Calculated properties

crystal; case; method; remark; E_des of the etch product [eV]
SnF4(001); reaction Sn* + 4 F* → Sn vacancy + SnF4(g) at a top Sn atom (originally bonded to 6 F), 1.65 nm² cell; rev-vdW-DF2//r²SCAN+rVV10; not checked against measurements; 3.28
(0001) surface of ruthenium with one adatom; reaction Ru(HCOO)2* → Ru(HCOO)2(g) at the added Ru atom (originally bonded to 3 Ru), in-plane supercell area: 1.57 nm2; r²SCAN+rVV10; "not checked against measurements; its electronic state is in doubt"; 4.53
fluorinated (010)-oriented beta-phase Ga2O3, fluorine areal density 11.6×10¹⁴ cm⁻²; reaction Ga(dmae)2* + F* → Ga vacancy + GaF(dmae)2(g) (dmae = 2-dimethylaminoethoxide) at a top Ga atom (originally bonded to 3 F and 2 O), in-plane supercell area: 1.37 nm2; rev-vdW-DF2//r²SCAN+rVV10; "not checked against measurements; a state may be metastable; the surface is metastable, as it has a lower form"; 4.79
β-ZrF4 (-111) surface; reaction ZrBr2* + 2 F* → Zr vacancy + ZrF2Br2(g) at a top Zr atom (originally bonded to 6 F), in-plane supercell area: 1.80 nm2; rev-vdW-DF2//r²SCAN+rVV10; "not checked against measurements; a state may be metastable"; 1.57
fluorinated α-Al2O3 (0001) surface with an F coverage of 10.2 nm⁻²; reaction Al(HCOO)* + 2 F* → Al vacancy + AlF2(HCOO)(g) at a top Al atom (originally bonded to 3 F and 3 O), rebuilt surface geometry, in-plane cell area 1.37 nm²; ωB97M-V//r²SCAN+rVV10; "not checked against measurements; the starting site has a lower form; the surface has many rebuilt forms, and lower ones may exist"; 5.17
(0001) surface of cobalt with one adatom; reaction CoCl2(CO)2* → CoCl2(CO)2(g) at the added Co atom (originally bonded to 3 Co), in-plane supercell area: 1.31 nm2; rev-vdW-DF2//r²SCAN+rVV10; "not checked against measurements; a state may be metastable; another spin state is close in energy"; 3.82
β-ZrF4 (100) surface; reaction ZrH3* + F* → Zr vacancy + ZrH3F(g) at a top Zr atom (originally bonded to 6 F), in-plane supercell area: 1.54 nm2; ωB97M-V//r²SCAN+rVV10; not checked against measurements; 3.57
fluorinated (110)-oriented rutile SnO2 with a surface fluorine concentration of 9.3 atoms nm⁻²; reaction Sn(acac)* + 3 F* → Sn vacancy + SnF3(acac)(g) at a top Sn atom (originally bonded to 5 O and 1 F), in-plane supercell area: 1.29 nm2; rev-vdW-DF2//r²SCAN+rVV10; "not checked against measurements; sensitive to the slab's thickness"; 4.16
(111) surface of copper with one adatom; reaction Cu(acac)2* → Cu(acac)2(g) at the added Cu atom (originally bonded to 3 Cu), in-plane supercell area: 1.37 nm2; r²SCAN+rVV10; "not checked against measurements; crowded by its periodic images"; 1.95
AlOF in the amorphous phase; reaction Al(CH3)3* → Al vacancy + Al(CH3)3(g) at a top Al atom (originally bonded to 4 F and 2 O), rebuilt surface geometry, in-plane cell area 1.39 nm²; ωB97M-V//r²SCAN+rVV10; "not checked against measurements; a state may be metastable; one site of one small amorphous model"; 2.29
clean wurtzite ZnO(10-10) surface; reaction ZnCl2(NMe3)* + 2 H* (on O) → Zn vacancy holding 2 H + ZnCl2(NMe3)(g) at a top Zn atom (originally bonded to 3 O), in-plane supercell area: 1.34 nm2; HSE06-D3(BJ)//r²SCAN+rVV10; "not checked against measurements; a state may be metastable"; 3.22
fluorinated monoclinic HfO2(-111), with 18.3 F per nm²; reaction Hf(CH3COO)2* + 2 F* → Hf vacancy + HfF2(CH3COO)2(g) at a top Hf atom (originally bonded to already come out onto the surface, 6.3 Å from its site, and has 6 F), in a rebuilt form of the surface, 1.31 nm² cell; RPBE//r²SCAN+rVV10; "not checked against measurements; crowded by its periodic images; the surface has many rebuilt forms, and lower ones may exist; the surface is metastable, as it has a lower form"; 0.22
HfF4 in the amorphous phase; reaction Hf(TMEDA)* + 4 F* → Hf vacancy + HfF4(TMEDA)(g) (TMEDA = tetramethylethylenediamine) at a top Hf atom (originally bonded to 6 F), in-plane supercell area: 1.39 nm2; HSE06-D3(BJ)//r²SCAN+rVV10; "not checked against measurements; one site of one small amorphous model"; 2.93
HfOF2 in the amorphous phase; reaction HfCl4* → Hf vacancy + HfCl4(g) at a top Hf atom (originally bonded to 6 F), in-plane supercell area: 1.39 nm2; rev-vdW-DF2//r²SCAN+rVV10; "not checked against measurements; a state may be metastable; one site of one small amorphous model"; 1.70
AgCl(100) facet; reaction Ag(acac)* → Ag vacancy + Ag(acac)(g) at a top Ag atom (originally bonded to 4 Cl), in-plane supercell area: 1.81 nm2; rev-vdW-DF2//r²SCAN+rVV10; "not checked against measurements; the whole slab distorted, so it may not be the real surface"; 2.30
ZnF2(110) facet; reaction Zn(OCH3)2* → Zn vacancy + Zn(OCH3)2(g) at a top Zn atom (originally bonded to 5 F), in-plane supercell area: 1.65 nm2; RPBE//r²SCAN+rVV10; not checked against measurements; 1.89